Crystal	Space group	Case	Theory	Remark	Result
monoclinic BaCaCoN2	No. 12	point defect S(N) (5-fold site), dopant: S, 8.33%	DFT-HSE06	-	total spin magnetic moment of the cell 11 μB; largest atomic spin magnetic moment 1.813 μB
monoclinic Cs2CaCd2S4	No. 12	neutral point defect V(Cd), 36-atom supercell	r²SCAN+rVV10	doubtful: the moment doesn't fit the electron count, so bands are partly filled on this k-mesh	total spin magnetic moment of the cell 1.435 μB; largest atomic spin magnetic moment 0.674 μB
H3OBr	-	neutral point defect V(Br) in a sheet, 35-atom supercell	DFT (LDA)	-	total spin magnetic moment of the cell 1 μB; largest atomic spin magnetic moment 0.034 μB
triclinic HFeO2	No. 1	point defect Zn(Fe) (site 2 of 2), 1 of 16 replaced	DFT-r2SCAN	-	total spin magnetic moment of the cell 4 μB; largest atomic spin magnetic moment 3.950 μB
tetragonal magnesium aluminum oxide	No. 141	point defect Te(Al), 1 of 8 replaced	TASK	-	total spin magnetic moment of the cell 0.994 μB; largest atomic spin magnetic moment 0.423 μB
monoclinic CaAlTaO5	No. 15	point defect Hg(Al), 1 of 4 replaced	DFT-PBEsol	-	total spin magnetic moment of the cell 0.999 μB; largest atomic spin magnetic moment 0.200 μB
CsFeS2O8	P-3	neutral S vacancy, 36-atom cell	DFT (LDA)	not the ground state	total spin magnetic moment of the cell 15 μB; largest atomic spin magnetic moment 4.126 μB
tetragonal KLiCrO4	No. 82	point defect Ta(Cr), 1 of 4 replaced	MS0	-	total spin magnetic moment of the cell 1.001 μB